[r2SCAN] MoPt2-type Pt2W: density of states within about 0.4 eV of the Fermi level = 0.500 states/eV per atom